According to r2SCAN+U, V2OF5 (P1) has a net magnetization of 0.38 μ_B/atom.
According to DFT-PBEsol, C15 LaRu₂ (Fd3̄m, cubic) has a ρ_calc of 10.32 g cm⁻³, a formation energy ΔEcp relative to the most competing phases of 52 meV/atom and a DOS at the Fermi level of 1.27 per eV per atom.